| crystal | symmetry | system | functional | result |
|---|---|---|---|---|
| Ag₂TeS₃ | No. 9 | (111)-oriented surface | r²SCAN+rVV10 | surface formation energy 0.46 J m⁻² |
| SnPdSe₂ | No. 31 | - | the Boltzmann equation for a metal (on r²SCAN's electron-phonon coupling, with PBEsol's spin-orbit correction) | electronic mean free path ℓ at T = 300 K from r²SCAN, with any spin–orbit coupling correction included 8.9 nm; r2SCAN electron-phonon resistivity at 300 K, SOC-corrected where applicable 47.11 uOhm cm; r2SCAN resistivity of a square wire of width 8 nm at 300 K, including any spin-orbit correction 37.3 uOhm cm; electron Drude lifetime τD at T = 300 K from r2SCAN, with spin–orbit correction if any 19.6 fs; resistivity anisotropy ρ_max/ρ_min 6.08; electrical resistivity due to phonon scattering at 300 K along the least resistive direction 24.83 uOhm cm |
| TlTi3S6 | P-3m1 | - | G0W0@r²SCAN | G0W0 electron lifetime at 2 eV 1.98 fs; G0W0 electron inelastic mean free path at 2 eV 0.3 nm; G0W0 electron inelastic mean free path at 5 eV 0.5 nm; G0W0 quasiparticle lifetime of holes 2 eV below the Fermi level 7.1 fs; hole IMFP at 2 eV (G0W0) 2.6 nm |
| half-Heusler SnPdTi | - | - | r2SCAN meta-GGA | r2SCAN high-frequency relative permittivity 21.70 |